Task: estimate the r2SCAN+rVV10 result for a t-HfO2 (001) slab in vacuum (P42/nmc, 6 cation layers) (indexed on a 3.6 × 3.6 × 5.2 Å cell, with 1 HF taken up on each face per 25 Å² cell) (remark: not checked against measurements; the film left that phase as it relaxed, and what it became depends on the search; sensitive to the arrangement of H).
Answer: spacing between cation layers 1 and 2 (counted from the face with the higher vacuum level) 2.657 Å, spacing between cation layers 2 and 3 (counted from the face with the higher vacuum level) 2.656 Å, spacing between cation layers 3 and 4 (counted from the face with the higher vacuum level) 2.655 Å, spacing between cation layers 4 and 5 (counted from the face with the higher vacuum level) 2.655 Å and spacing between cation layers 5 and 6 (counted from the face with the higher vacuum level) 2.645 Å

Q: What does r2SCAN+rVV10 give for a free-standing (210) slab of antipolar orthorhombic (Pbca) Hf0.5Zr0.5O2 with 12 cation layers (indexed on a 10.0 × 5.2 × 5.1 Å cell, Hf and Zr in alternate planes, bare) (remark: not checked against measurements)?
A: The spacing between cation layers 1 and 2 (counted from the face with the higher vacuum level) is 1.285 Å, the spacing between cation layers 2 and 3 (counted from the face with the higher vacuum level) is 2.230 Å, the spacing between cation layers 3 and 4 (counted from the face with the higher vacuum level) is 1.489 Å, the spacing between cation layers 4 and 5 (counted from the face with the higher vacuum level) is 2.093 Å, the spacing between cation layers 5 and 6 (counted from the face with the higher vacuum level) is 1.545 Å and the spacing between cation layers 6 and 7 (counted from the face with the higher vacuum level) is 2.073 Å.

Task: estimate the r2SCAN+rVV10 result for a free-standing (111) film of 8 cation layers cut from polar orthorhombic (Pca21) ZrO2 (polar axis c, in-plane lattice relaxed, with areas as cut, bare) (remark: not checked against measurements).
Answer: spacing between cation layers 1 and 2 (counted from the polarization's positive face) 2.967 Å, spacing between cation layers 2 and 3 (counted from the polarization's positive face) 3.003 Å, spacing between cation layers 3 and 4 (counted from the polarization's positive face) 3.001 Å, spacing between cation layers 4 and 5 (counted from the polarization's positive face) 3.002 Å, spacing between cation layers 5 and 6 (counted from the polarization's positive face) 3.001 Å and spacing between cation layers 6 and 7 (counted from the polarization's positive face) 3.000 Å